At the r2SCAN+U level, K4Cu3H2As4O16 in P2_1/c, No. 14 shows a highest spin moment in any atom-centred sphere of 0.73 μ_B, a mean spin-splitting energy over the uppermost 1 eV of the occupied bands of 0.009 eV, an average spin splitting within 1 eV above the conduction band minimum of 0.003 eV and an energy change from the most favourable altermagnetic order to the most favourable competing order of 0.0 meV per magnetic atom.

At the DFT (r2SCAN) level, CoFe7 in P2/m, No. 10 shows a site-projected magnetic moment of Co of 1.98 μ_B.